| crystal | system | theory | remark | result |
|---|---|---|---|---|
| the reaction Si2H6* → SiH3SiH2* + H* on Ru(0001) precovered with 11.8 O per nm² | 1.02 nm² cell | rev-vdW-DF2 | - | Si-H distance in the transition state (breaking bond) 1.86 Å; magnitude of the transition state's imaginary frequency (rigid slab) 200 cm-1; net Bader charge on the adsorbate in the transition state 0.19 e; zero-point correction to the forward barrier -0.05 eV |
| clean Pt(111) | reaction RuCp2 → C10H9Ru* + H* (dissociative adsorption), cell cross-section 1.07 nm² parallel to the surface | r2SCAN+rVV10 | its electronic state is in doubt; the saddle covers only a later part of the step | Bader charge of the reacting Pt atom at the transition state 0.05 e; Bader charge of the reacting C atom at the transition state -0.14 e; Bader charge of the reacting H atom at the transition state 0.04 e |